DFT results

| Compound | Symmetry | System | Functional | Mean electron mass [m_e] | lab value |
|---|---|---|---|---|---|
| baddeleyite (zirconium dioxide) | - | +1% uniaxial strain along [001] | PBEsol | 1.52 | - |
| rhombohedral magnesium zinc oxide Mg₄Zn₃O₇ | R3̄m | +3% uniaxial strain along [1-100] | PBEsol | 0.33 | - |
| monoclinic magnesium tin oxide MgSn₅O₆ | Pm | at 7.5 GPa | TPSS | 0.51 | - |
| Ga4PAs3 | Pc | - | PBEsol | 0.05 | GaP0.25As0.75 (alloy, F-43m): electron mass = 0.15 m_e (5.7e+18 carriers per cm³, 300 K, n-type, reflectivity and Faraday rotation) |